fluorinated monoclinic HfO2(-111) surface at a F coverage of 18.3 nm⁻², etch step *HfF4 + HF(g) → *HfF4-F + H (on 1 O) (HF splitting its H-F bond), seven-coordinate hafnium site, initial bond distances 1.96, 1.98, 2.22 Å to oxygen and 2.01, 2.05, 2.14, 2.34 Å to fluorine, 1.31 nm² cell | r²SCAN+rVV10 (remark: the surface is metastable, as it has a lower form) | zero-point correction to the activation barrier (from the adsorbed state): -0.03 eV | zero-point correction to the transition-state energy (relative to the separated reactants): 0.06 eV | zero-point correction to the adsorption energy before reaction: 0.08 eV | zero-point correction to the reaction energy (from the separated reactants to the product): 0.11 eV
a-SiO2 with free OH at 1.4 per nm², ligand transfer O* + COF2 → O-COF* + F*, which hands F to a top Si atom (originally bonded to 4 O), lateral cell area of 1.45 nm² | r²SCAN+rVV10 (remark: one patch of a glass that a learned potential made; the site is in a strained three-membered ring; the surface is metastable, as it has a lower form) | zero-point correction to the activation barrier (from the adsorbed state): -0.02 eV | zero-point correction to the transition-state energy (relative to the separated reactants): 0.00 eV | zero-point correction to the adsorption energy before reaction: 0.03 eV | zero-point correction to the reaction energy (from the separated reactants to the product): 0.05 eV
amorphous AlOF model, ligand transfer F* + Ga(NMe2)3 → NMe2* + GaF(NMe2)2, which hands NMe2 to a top Al atom (originally bonded to 4 F and 2 O), lateral cell area of 1.39 nm² | r²SCAN+rVV10 (remark: one site of one small amorphous model; the starting site has a lower form) | zero-point correction to the activation barrier (from the adsorbed state): 0.01 eV | zero-point correction to the transition-state energy (relative to the separated reactants): 0.01 eV | zero-point correction to the adsorption energy before reaction: 0.01 eV | zero-point correction to the reaction energy (from the separated reactants to the separated products): 0.03 eV
fluorine-passivated Si0.5Ge0.5(100)-2×1 surface with a single F bonded to every dimer atom, etch step (*Ge)(*Si)GeF2 + HF(g) → (*Si)GeF3 + *GeH (HF breaking the Ge-Ge back bond; once the site has reacted with 1 F2), Ge centre, initial d(Ge–F) = 1.72, 1.78 Å, d(Ge–Si) = 2.40 Å, d(Ge–Ge) = 2.43 Å, breaking the bond initially 2.43 Å long, 1.22 nm² cell | r²SCAN+rVV10 (remark: one random arrangement of the alloy) | zero-point correction to the activation barrier (from the adsorbed state): -0.14 eV | zero-point correction to the transition-state energy (relative to the separated reactants): -0.07 eV | zero-point correction to the adsorption energy before reaction: 0.07 eV | zero-point correction to the reaction energy (from the separated reactants to the product): 0.02 eV
LaF3 surface with (0001) orientation, ligand transfer F* + BCl3 → Cl* + BFCl2, which hands Cl to a top La atom (originally bonded to 9 F; already with 1 Cl in place of as many F), lateral cell area of 1.33 nm² | r²SCAN+rVV10 (remark: other bonds change too) | zero-point correction to the activation barrier (from the adsorbed state): 0.01 eV | zero-point correction to the transition-state energy (relative to the separated reactants): 0.04 eV | zero-point correction to the reaction energy (from the separated reactants to the separated products): 0.03 eV
hydrogen-passivated silicon (110) surface outside the reaction site, reaction C2H2(g) → C2H2* (addition to dangling bonds; one C atom bonds to each site) at two top atoms that face each other across a trough (bare Si and bare Si), 1.25 nm² slab cell | r²SCAN+rVV10 | zero-point correction to the activation barrier (from the adsorbed state): -0.02 eV | zero-point correction to the transition-state energy (relative to the separated reactants): -0.01 eV | zero-point correction to the adsorption energy before reaction: 0.01 eV | zero-point correction to the reaction energy (from the separated reactants to the product): 0.14 eV
β-Si3N4(0001) with 6.0 NH2 and 6.0 NH per nm², etch step (*N)2(*NH)SiF + HF(g) → (*N)2SiF2···*NH2 (HF adding across the Si-N back bond (to *NH)), 1.50 nm² cell | r²SCAN+rVV10 | zero-point correction to the activation barrier (from the adsorbed state): 0.04 eV | zero-point correction to the transition-state energy (relative to the separated reactants): 0.09 eV | zero-point correction to the adsorption energy before reaction: 0.05 eV | zero-point correction to the reaction energy (from the separated reactants to the product): 0.14 eV
InN(0001) surface with hydrogen adatoms, reaction Ga(C2H5)3(g) + H* → Ga(C2H5)2* + C2H6(g) (exchange with a surface group; the molecule's C atom bonds to the surface group's H atom, and the rest of the molecule stays on the surface) at a surface In atom, H adatoms at 0.75 per surface atom, 1.30 nm² cell | r²SCAN+rVV10 | zero-point correction to the activation barrier (from the adsorbed state): 0.00 eV | zero-point correction to the transition-state energy (relative to the separated reactants): 0.01 eV | zero-point correction to the adsorption energy before reaction: 0.01 eV | zero-point correction to the reaction energy (from the separated reactants to the separated products): 0.11 eV
hydroxylated TiO2 (anatase) (001), 4.7 terminal OH/nm^2, reaction O-H* + TiI4 → O-TiI3* + HI (first ligand exchange), 1.28 nm² slab cell | r²SCAN+rVV10 (remark: the saddle may be that of another motion) | zero-point correction to the activation barrier (from an intermediate): -0.12 eV | zero-point correction to the transition-state energy (relative to the separated reactants): -0.02 eV
pristine Cu(111) surface, reaction Me* + H* → CH4 (ligand's removal by adsorbed hydrogen; following CH4 → Me* + H*), 0.88 nm² slab cell | r²SCAN+rVV10 | zero-point correction to the activation barrier: -0.02 eV | zero-point correction to the reaction energy (to the separated products): 0.11 eV
clean GaAs(111)B-(2×2) surface, reaction PH2C(CH3)3(g) → PHC(CH3)3* + H* (dissociative adsorption) at two atoms of one trimer (bare As and bare As), 1.66 nm² slab cell | r²SCAN+rVV10 | zero-point correction to the activation barrier (from the adsorbed state): -0.10 eV | zero-point correction to the transition-state energy (relative to the separated reactants): -0.09 eV | zero-point correction to the adsorption energy before reaction: 0.00 eV | zero-point correction to the reaction energy (from the separated reactants to the product): -0.02 eV
bare TiN(100) facet, reaction GaMe3 → GaMe2* + Me* (dissociative adsorption), 1.16 nm² slab cell | r²SCAN+rVV10 (remark: its electronic state is in doubt; the saddle may be that of another motion) | zero-point correction to the activation barrier (from the adsorbed state): -0.06 eV | zero-point correction to the transition-state energy (relative to the separated reactants): -0.04 eV
GaSb (110) surface, no adsorbates, etch step (*Cl)(*SbCl)GaCl2 → the surface without it + GaCl3(g) (GaCl3 leaving; once the site has reacted with 3 Cl2), lateral cell area of 1.58 nm² | r²SCAN+rVV10 (remark: it's only for a move to another site; other bonds change too; the saddle may be that of another motion) | zero-point correction to the activation barrier (from an intermediate): -0.01 eV
clean InSb(110), reaction H2O(g) → OH* + H* (dissociative adsorption; OH goes to the In atom and H to the Sb atom) at two bonded surface atoms (bare In and bare Sb), 1.80 nm² cell | r²SCAN+rVV10 | zero-point correction to the activation barrier (from the adsorbed state): -0.19 eV | zero-point correction to the transition-state energy (relative to the separated reactants): -0.11 eV | zero-point correction to the adsorption energy before reaction: 0.08 eV | zero-point correction to the reaction energy (from the separated reactants to the product): -0.07 eV
H-Ge(100) surface (2×1, 1 H on each dimer atom), etch step (*Ge)2(*GeH)GeH + N2O(g) → (*Ge)2GeH-O-*GeH + N2(g) (N2O inserting O into the Ge-Ge dimer bond), periodic slab with a lateral area of 1.28 nm² | r²SCAN+rVV10 | zero-point correction to the activation barrier (from the adsorbed state): -0.03 eV | zero-point correction to the transition-state energy (relative to the separated reactants): -0.02 eV | zero-point correction to the adsorption energy before reaction: 0.01 eV | zero-point correction to the reaction energy (from the separated reactants to the separated products): -0.05 eV
hydroxylated bixbyite Y2O3(111), with 3.1 bridging OH per nm², etch step *Y + *OH + HF(g) + HF(g) → *Y-F + HF(g) + H2O(g) (HF turning OH into H2O, with a second HF as the proton's relay), lateral cell area of 1.94 nm² | r²SCAN+rVV10 (remark: the saddle covers only a later part of the step; the saddle may be that of another motion) | zero-point correction to the activation barrier (from the start of the path): -0.01 eV | zero-point correction to the transition-state energy (relative to the separated reactants): 0.18 eV
SnF4 surface with (001) orientation, ligand transfer F* + GeCl4 → Cl* + GeFCl3, which hands Cl to a top Sn atom (originally bonded to 6 F), lateral cell area of 1.65 nm² | r²SCAN+rVV10 | zero-point correction to the activation barrier (from the adsorbed state): 0.00 eV | zero-point correction to the transition-state energy (relative to the separated reactants): 0.02 eV | zero-point correction to the adsorption energy before reaction: 0.02 eV | zero-point correction to the reaction energy (from the separated reactants to the separated products): 0.00 eV
fluorinated (10-10)-oriented wurtzite ZnO, fluorine areal density 11.9×10¹⁴ cm⁻², ligand transfer F* + Htfac → tfac* + HF (tfac = trifluoroacetylacetonate), which hands tfac to a top Zn atom (originally bonded to 4 F and 1 O), lateral cell area of 1.34 nm² | r²SCAN+rVV10 (remark: the surface is metastable, as it has a lower form) | zero-point correction to the activation barrier (from the adsorbed state): -0.05 eV | zero-point correction to the transition-state energy (relative to the separated reactants): -0.04 eV | zero-point correction to the adsorption energy before reaction: 0.01 eV | zero-point correction to the reaction energy (from the separated reactants to the separated products): -0.11 eV
H-terminated Ge(001)-(2×1) except at the reaction site, reaction Si2H6(g) → SiH3* + SiH3* (dissociative adsorption; SiH3 goes to the Ge atom and SiH3 to the Ga atom) at the two atoms of one dimer (bare Ge and bare Ga), 2.56 nm² slab cell | r²SCAN+rVV10 | zero-point correction to the activation barrier (from the adsorbed state): -0.07 eV | zero-point correction to the transition-state energy (relative to the separated reactants): -0.04 eV | zero-point correction to the adsorption energy before reaction: 0.03 eV | zero-point correction to the reaction energy (from the separated reactants to the product): 0.00 eV
H-terminated Ge(001)-(2×1) except at the reaction site, reaction Si3H8(g) → Si2H5* + SiH3* (dissociative adsorption; Si2H5 goes to the Ge atom and SiH3 to the Sn atom) at neighbouring atoms of two dimers in one row (bare Ge and bare Sn), 2.56 nm² slab cell | r²SCAN+rVV10 | zero-point correction to the activation barrier (from the adsorbed state): 0.01 eV | zero-point correction to the transition-state energy (relative to the separated reactants): 0.02 eV | zero-point correction to the adsorption energy before reaction: 0.01 eV | zero-point correction to the reaction energy (from the separated reactants to the product): 0.05 eV
4H-SiC(0001) slab whose top-layer Si atoms are each capped with a single H, etch step (*C)3Si(OH) + H2O(g) → (*C)2Si(OH)2 + *CH (H2O breaking the Si-C back bond), periodic slab with a lateral area of 0.98 nm² | r²SCAN+rVV10 (remark: on the hexagonally stacked one of this polytype's two terraces) | zero-point correction to the activation barrier (from the adsorbed state): -0.07 eV | zero-point correction to the transition-state energy (relative to the separated reactants): 0.00 eV | zero-point correction to the adsorption energy before reaction: 0.06 eV | zero-point correction to the reaction energy (from the separated reactants to the product): 0.13 eV
monolayer MoS2, with one top S in 16 missing, reaction WF6 → WF5* + F* (dissociative adsorption), 1.40 nm² cell | r²SCAN+rVV10 (remark: the saddle covers only part of the step) | zero-point correction to the activation barrier (from the adsorbed state): -0.03 eV | zero-point correction to the transition-state energy (relative to the separated reactants): -0.03 eV
InAs(110) clean surface, reaction NH3(g) → NH2* + H* (dissociative adsorption; NH2 goes to the In atom and H to the As atom) at two bonded surface atoms (bare In and bare As), 1.57 nm² slab cell | r²SCAN+rVV10 | zero-point correction to the activation barrier (from the adsorbed state): -0.22 eV | zero-point correction to the transition-state energy (relative to the separated reactants): -0.12 eV | zero-point correction to the adsorption energy before reaction: 0.11 eV | zero-point correction to the reaction energy (from the separated reactants to the product): -0.08 eV
bare RuO2(110), etch step CF4(g) → CF3 (on 1 Ru) + F (on 1 Ru), where the CF3 is held only through its F, with no bond from its C to the surface (CF4 breaking its C-F bond), 1.18 nm² cell | r²SCAN+rVV10 (remark: r2SCAN+rVV10's magnetism here may be an artefact) | zero-point correction to the activation barrier (from the adsorbed state): -0.07 eV | zero-point correction to the transition-state energy (relative to the separated reactants): -0.04 eV | zero-point correction to the adsorption energy before reaction: 0.03 eV
Re(0001) whose terrace holds 8.6 F atoms per nm², etch step *ReF4 + *F → ReF5(g) (the Re is an adatom, and takes F from the terrace), lateral cell area of 1.05 nm² | r²SCAN+rVV10 (remark: the reference surface relaxed to a lower form; the surface rearranged as it relaxed) | zero-point correction to the activation barrier: 0.00 eV
hydroxylated monoclinic ZrO2(-111) with 4.5 bridging OH/nm², reaction O-Zr(C5H5)(NMe2)2* → O-ZrH(C5H5)(NMe2)* + MeN=CH2 (β-hydride elimination; following O-H* + ZrCp(NMe2)3 → O-Zr(C5H5)(NMe2)2* + HNMe2; the grafted Zr is bonded to two O of the surface), 1.33 nm² slab cell | r²SCAN+rVV10 (remark: the saddle may be that of another motion) | zero-point correction to the activation barrier: -0.15 eV
hydroxylated alpha-Al2O3 (0001) surface with 15.3 bridging OH groups per square nanometre, reaction O-H* + (O)2Al(OiPr)* → (O)3Al* + iPrOH (later ligand exchange; following O-H* + AlMe2(OiPr) → O-AlMe(OiPr)* + CH4 and then O-H* + O-AlMe(OiPr)* → (O)2Al(OiPr)* + CH4; the grafted Al is bonded to two O and one OH of the surface), 1.37 nm² slab cell | r²SCAN+rVV10 | zero-point correction to the activation barrier: -0.10 eV | zero-point correction to the reaction energy (to the separated products): -0.05 eV
AlF3/α-AlF3(01-12) with one AlF3 unit added, ligand transfer F* + AlCl(CH3)2 → Cl* + AlF(CH3)2, which hands Cl to the added Al atom (originally bonded to 5 F; already with 1 Cl in place of as many F), lateral cell area of 1.92 nm² | r²SCAN+rVV10 (remark: the saddle covers only part of the step) | zero-point correction to the activation barrier (from the adsorbed state): -0.04 eV | zero-point correction to the transition-state energy (relative to the separated reactants): -0.02 eV
bare rutile GeO2(110) slab, etch step COF2(g) → COF (on 1 O) + F (on 1 Ge) (COF2 breaking its C-F bond), periodic slab with a lateral area of 1.07 nm² | r²SCAN+rVV10 (remark: sensitive to the slab's thickness) | zero-point correction to the activation barrier (from the adsorbed state): -0.05 eV | zero-point correction to the transition-state energy (relative to the separated reactants): 0.00 eV | zero-point correction to the adsorption energy before reaction: 0.05 eV | zero-point correction to the reaction energy (from the separated reactants to the product): 0.04 eV
fluorinated bixbyite In2O3(111), with 3.4 F per nm², ligand transfer F* + BCl3 → Cl* + BFCl2, which hands Cl to a top In atom (originally bonded to 3 O and 3 F), 1.78 nm² cell | r²SCAN+rVV10 (remark: the reagent may bind far more strongly at the surface's O) | zero-point correction to the activation barrier (from the adsorbed state): -0.01 eV | zero-point correction to the adsorption energy before reaction: 0.05 eV
OH-terminated amorphous Ta2O5 (4.7 OH nm⁻²), reaction O-AlMe2* + H2O → O-AlMe(OH)* + CH4 (co-reactant's ligand exchange; following O-H* + AlMe3 → O-AlMe2* + CH4; the grafted Al is bonded to one O and one OH of the surface), periodic cell with a 1.27 nm² cross section | r²SCAN+rVV10 (remark: one patch of a glass that a learned potential made) | zero-point correction to the activation barrier (from the adsorbed state): -0.10 eV | zero-point correction to the transition-state energy (relative to the separated reactants): 0.03 eV | zero-point correction to the adsorption energy before reaction: 0.13 eV | zero-point correction to the reaction energy (from the separated reactants to the separated products): 0.07 eV
Nb(110) whose terrace holds 0.8 Br atoms per nm², etch step *NbBr2 + *Br → NbBr3(g) (the Nb is an adatom, and takes Br from the terrace), lateral cell area of 1.23 nm² | r²SCAN+rVV10 | zero-point correction to the activation barrier: -0.01 eV